We ran r²SCAN on an O atom (bonded to 3 In and 1 Ga; 3.23 Å from the defect) at an O vacancy holding two H (charge +2; as one H on metal and a hydroxyl; the missing O was bonded to 2 In and 1 Ga; nearest metals Ga at 1.9 Å, In at 2.0 Å, In at 2.3 Å, Ga at 3.3 Å and Zn at 3.6 Å) in InGaZnO4 quenched into the amorphous state at 3 K ps⁻¹ (remark: such values missed their lab check; a learned potential made the glass) and found that its ¹⁷O QCC (C_Q) is 4.77 MHz and its asymmetry parameter of the nuclear quadrupole interaction is 0.10.